Task: estimate the r2SCAN result for Cs2K2Au2O (C2/m).
Answer: hole effective mass along b 2.5 m0 and mh* along c 13 m0

Q: What does r²SCAN+rVV10 give for RbHCl2 (R-3m)?
A: The ab-plane hole mass is 15 m0 and the mh* along c is 1.2 m0.

Q: What does r2SCAN give for Bi2GaAlO6 (P21/c)?
A: The hole effective mass at 2° from the normal to the ab plane is 1.1 m0, the hole effective mass along b is 1.2 m0 and the m* of holes at 2° from the a-axis is 4.2 m0.

Task: estimate the r²SCAN+rVV10 result for NaYAt4 (P2/m).
Answer: hole effective mass along b 0.47 m0, mh* along a 1.8 m0 and mh* along c 16 m0

Q: What does r2SCAN give for Na3WN3 (Cc)?
A: The hole effective mass at 10° from the normal to the ab plane is 2.5 m0, the m* of holes at 10° from the a-axis is 11 m0 and the hole effective mass along b is 14 m0.

Task: estimate the r²SCAN+rVV10 result for Cs4PuS4 (I-42m).
Answer: ab-plane hole mass 15 m0 and mh* along c 20 m0

Task: estimate the r2SCAN result for Sr2CmOsO6 (P21/c).
Answer: hole effective mass along b 2.4 m0, hole effective mass at 11° from the normal to the ab plane 2.5 m0 and m* of holes at 11° from the a-axis 3.0 m0

Q: What does r²SCAN+rVV10 give for La2S3 (P21/m)?
A: The mh* at 5° from [10−1] is 0.50 m0, the hole effective mass along b is 1.6 m0 and the mh* at 6° from [101] is 2.3 m0.

Task: estimate the r2SCAN result for Ca3ScRhO6 (R-3c).
Answer: ab-plane hole mass 3.4 m0 and mh* along c 1.3 m0

Task: estimate the r2SCAN result for NH4Zn4(NH3)(PO4)3 (P-1).
Answer: m* of holes at 14° from the a-axis 7.1 m0 and hole effective mass mh* at 14° from the b* axis 12 m0

Q: What does r2SCAN give for KUSiO5(OH) (P21)?
A: The hole effective mass along b is 2.0 m0, the hole effective mass at 5° from the normal to the ab plane is 2.2 m0 and the m* of holes at 5° from the a-axis is 3.8 m0.

Task: estimate the r2SCAN result for RuSe2 (Pnnm).
Answer: mh* along a 0.41 m0, hole effective mass along b 1.1 m0 and mh* along c 2.1 m0

Task: estimate the r2SCAN result for gamma-Zn3(PO4)2.
Answer: hole effective mass along b 1.4 m0, hole effective mass at 15° from the c axis 3.1 m0 and hole effective mass at 15° from the normal to the bc plane 13 m0

Task: estimate the r²SCAN+U result for MgInMoF6 (P-31c).
Answer: ab-plane hole mass 2.8 m0 and mh* along c 1.9 m0

Q: What does r²SCAN+rVV10 give for RbGeCl2F (P2_1/m)?
A: The hole effective mass at 15° from the normal to the bc plane is 1.9 m0, the hole effective mass along b is 4.4 m0 and the hole effective mass at 15° from the c axis is 5.7 m0.

Task: estimate the r²SCAN+rVV10 result for KGaThBr6 (P-31c).
Answer: ab-plane hole mass 20 m0

Q: What does r²SCAN+rVV10 give for ordered BaTe0.2S0.8 (C2/m)?
A: The hole effective mass along b is 0.42 m0, the m* of holes at 7° from the a-axis is 2.4 m0 and the hole effective mass at 7° from the normal to the ab plane is 9.1 m0.

Q: What does r²SCAN+U give for Bi5CoFe4O15 (P1)?
A: The hole effective mass at 31° from the normal to the bc plane is 1.1 m0, the mh* at 26° from [1−11] is 1.4 m0 and the mh* at 27° from [011] is 7.4 m0.

Q: What does r²SCAN+rVV10 give for Cs4(SH)2Se (I4/mmm)?
A: The ab-plane hole mass is 4.9 m0.

Task: estimate the r2SCAN result for LaTc3O12 (R3c).
Answer: ab-plane hole mass 19 m0

Q: What does r2SCAN give for Cs2NaPO4 (P2_1/m)?
A: The hole effective mass along b is 5.5 m0, the hole effective mass at 7° from the normal to the bc plane is 8.7 m0 and the hole effective mass at 7° from the c axis is 26 m0.

Q: What does r²SCAN+rVV10 give for BaCd2AsP (P3m1)?
A: The ab-plane hole mass is 0.31 m0 and the mh* along c is 0.69 m0.

Q: What does r²SCAN+rVV10 give for C14H16O3 (P2_1/m)?
A: The hole effective mass along b is 3.9 m0 and the mh* along a is 18 m0.

Q: What does r²SCAN+rVV10 give for C16H19BrO3 (P-1)?
A: The [111] hole mass is 4.3 m0 and the mh* at 19° from [10−1] is 34 m0.

Q: What does r²SCAN+U give for NaPb2MnF11 (C2/m)?
A: The mh* along c is 1.5 m0.

Task: estimate the r²SCAN+rVV10 result for RbNp2Cl7 (Cmmm).
Answer: hole effective mass along b 2.9 m0 and mh* along a 9.1 m0

Q: What does r²SCAN+rVV10 give for Cs2SeS2 (Cmc2_1)?
A: The mh* along c is 3.0 m0, the hole effective mass along b is 6.1 m0 and the mh* along a is 7.9 m0.

Task: estimate the r²SCAN+rVV10 result for NaCu2TeCl8 (P-1).
Answer: mh* at 5° from [111] 0.61 m0, mh* at 15° from [1−1−1] 3.7 m0 and mh* at 16° from [01−1] 15 m0

Task: estimate the r²SCAN+rVV10 result for K4AgAuP2 (C2/m).
Answer: [101] hole mass 2.0 m0, mh* at 15° from [10−1] 2.8 m0 and hole effective mass along b 7.5 m0

Q: What does r²SCAN+U give for ZnCoRhO4 (Imma)?
A: The mh* along c is 1.4 m0, the hole effective mass along b is 1.7 m0 and the mh* along a is 3.2 m0.

Q: What does r²SCAN+rVV10 give for FrBiO2 (C2/c)?
A: The hole effective mass at 18° from the c axis is 1.5 m0, the hole effective mass along b is 5.4 m0 and the hole effective mass at 18° from the normal to the bc plane is 12 m0.

Task: estimate the r²SCAN+rVV10 result for Fr3KTe2 (P-4m2).
Answer: ab-plane hole mass 2.9 m0 and mh* along c 1.3 m0